DFT results

At the PBE0-D3(BJ)/SMD//B3LYP-D4 level, aqueous-phase Hf–O bond scission in the HfO2 cluster model Hf(OH)3-OHf(OH)3 by HO2⁻ without O–O cleavage in the anion (with 3 extra explicit water molecules and 1 M etchant, route where the new group first attaches to the metal) (remark: this method missed its lab check; includes the metal's uptake of water; the metal may hold too few waters; forms with a further bridge, which can be much lower, were left out) shows a Gibbs free energy of association of the separated reactants into the reactant complex at 25 °C of -86.6 kJ mol⁻¹, a ΔG of the first intermediate (bond unbroken, new non-aqua ligand on the metal) vs. separated reactants at 25 °C of -117.5 kJ mol⁻¹, a Gibbs free energy change at 25 °C from the separated reactants to the second intermediate, with the bond intact and a new non-water ligand on the metal center of -117.7 kJ mol⁻¹, a ΔG‡ for Hf-O bond cleavage via TS3 measured from the separated reactants at 25 °C of -62.9 kJ mol⁻¹ and a ΔG(separated reactants → product complex) at 25 °C of -75.8 kJ mol⁻¹.
At the DD-PBE0 level, one extra H2O molecule (intact or dissociated into two OH groups) in amorphous In-Ga-Zn-O (In:Ga:Zn = 2:1:1) (at a site beside a void where it rests at charge 0 as two hydroxyls, with O bonded to Zn at 2.06 Å, In at 2.11 Å, and O bonded to Ga at 1.85 Å, Zn at 2.04 Å) (remark: a learned potential made the glass; not checked against measurements, and a related check on crystals missed; one site in one model) shows a ΔE(molecule → 2 OH) of -0.45 eV.
According to HSE06 hybrid DFT, S on Pd's site in free-standing monolayer PdS2 (pentagonal) has a stable charge state at midgap Fermi level of 0.00 e and a single stable charge state of 0.00 e.
According to r²SCAN-D4/SMD//B3LYP-D4 with no outer waters, the aqueous conversion of [SbCl3(OH)]⁻ (seesaw, singlet) to [SbCl3(OH)(H2O)]⁻ (square pyramidal, singlet) (any H2O consumed or released counted as liquid water) (remark: not checked against measurements) has a change in standard Gibbs free energy at 25 °C of 8.6 kJ mol⁻¹.
At the r²SCAN+rVV10//rev-vdW-DF2 level, the surface reaction Al(CH3)I2_ads → AlI2_ads + CH3_ads on Al3Ti(110), Al termination (remark: this method puts whole depositions too far uphill) shows a reaction energy with each species adsorbed separately of 0.28 eV.
At the HSE06-D3(BJ)//r²SCAN+rVV10 level, the reaction O-H* + HfCl4 → O-HfCl3* + HCl on amorphous Ta2O5 surface bearing 4.7 OH groups per nm² (1.27 nm² supercell) (remark: not checked against measurements; one patch of a glass that a learned potential made; other bonds change too; the slab has a lower form) shows an energy of the separated products relative to the separated reactants of -1.60 eV and a gaseous product desorption energy of 0.43 eV.
At the r²SCAN+rVV10 level, polar orthorhombic (Pca21) ZrO2 with Al on 12.5% of the cation sites and Nb on 12.5% of the cation sites (fully relaxed, single Zr24Al4Nb4O64 SQS) shows a calculated density of 5.756 g cm⁻³ and an effective frequency of the polar lattice vibrations of 291 cm-1.
According to RPBE//r²SCAN+rVV10, the reaction MgBr* + F* + SiBr4(g) → MgBr2* + SiFBr3(g) at a top Mg atom (originally bonded to 5 F) on MgF2(110) slab (1.58 nm² surface cell) (remark: not checked against measurements; a state may be metastable) has a reaction energy of the ligand's uptake of 0.17 eV.
At the r²SCAN+rVV10 level, a neutral Bi atom on Si's site in H-passivated Si(001)-2×1 (2.36 nm² supercell) (remark: its k-points omit Γ, so the gap may be too wide) shows a computed gap of the thin slab with its surface states (with Bi in the second atomic layer) of 0.29 eV and a computed gap of the thin slab with its surface states (with Bi in the third atomic layer (between the dimer rows)) of 0.12 eV.
According to optB88-vdW//rev-vdW-DF2, TiBr4* → TiBr3* + Br* on Si-terminated C54-TiSi2(111) with 10.3 Cl/nm² preadsorbed (surface cell area 1.36 nm²) (remark: the same calculation in rev-vdW-DF2 missed its lab check on clean surfaces' barriers; the surface itself rearranges; the layer rearranges into a lower form than its reference; it may split as it lands; the layer has a lower arrangement that the search missed; the saddle has no imaginary mode on a rigid slab; counts from the reactant's rearranged layer; the top may be too high, as its layer is in a higher form than the reactant's; may include a further rebuilding of the surface) has a forward activation barrier from the adsorbed reactant of 0.97 eV.
At the LC-ωPBE-D3(BJ)/SMD//B3LYP-D4 level, the aqueous cleavage of the Si-N bond of SiF-NH at a corner of the cage Si4(NH)6, whose other corners bear H (a cluster model of silicon nitride) by water (helped by H3PO4) (3 further explicit waters, etchant at 1 mol/L, an alternative to the lowest path found, associative path) (remark: this method missed its lab check; ωB97M-V's Si-N barriers are far below those from measured etch rates) shows an overall free-energy barrier ΔG‡ (25 °C, largest climb from the reactants or any earlier minimum) of 13.5 kJ mol⁻¹.
According to rev-vdW-DF2//r²SCAN+rVV10, HfCl4-adsorbed fluorinated α-Al2O3(1-102) slab with 8.2 terminal and 8.2 bridging F per nm² (coverage 0.82 per nm², reacted: split into HfCl3 (on F) and Cl (on Al), 1 Hf-Cl bond opened) (remark: not checked against measurements; the surface is metastable, as it has a lower form; other products may be lower) has a reaction energy for chemisorption from the gas, with reaction at the surface (negative = exothermic) of -1.77 eV.